Computed values

Mg3In2 (R-3m) by r2SCAN → interband part of Im ε(ω) at a photon energy of 0.5 eV 80, interband part of Im ε(ω) at a photon energy of 0.75 eV 32, interband part of Im ε(ω) at a photon energy of 1 eV 36, interband part of Im ε(ω) at a photon energy of 1.25 eV 45, interband part of Im ε(ω) at a photon energy of 1.5 eV 33, interband part of Im ε(ω) at a photon energy of 2 eV 17